First-principles data

MnPd₃ (space group Pm3̄m) (cell parameters taken from MnNi₃) was studied in PBEsol+DMFT, where its largest screened d-shell local moment in the paramagnetic phase equals 3.497 μB and its largest instantaneous d-electron local moment equals 3.666 μB.
Within PBEsol+DMFT, MnV₃Se₈ (space group P3̄m1) is found to have a largest screened d-shell local moment in the paramagnetic phase of 3.042 μB and a largest instantaneous d-electron local moment of 3.298 μB.
Within PBEsol+DMFT, L12 TiPt₃ (space group Pm3̄m) is found to have a largest screened d-shell local moment in the paramagnetic phase of 0.110 μB, a largest instantaneous d-electron local moment of 1.553 μB and an effective mass enhancement of 1.078.
Within PBEsol+DMFT, PtPdNi₂Si₂ (space group P4mm) is found to have a largest screened d-shell local moment in the paramagnetic phase of 0.025 μB, a largest instantaneous d-electron local moment of 0.951 μB and an effective mass enhancement of 1.085.